DFT results

Q: What does DFT (PBEsol) give for hexagonal LiFeSe₂ [P6₃mc]?
A: The density is 5.642 g/cm³, the mean distance to the nearest neighbour is 2.458 Å, the lattice constant a is 3.554 Å, the lattice constant c is 11.88 Å and the shortest distance from Fe to another atom is 2.392 Å.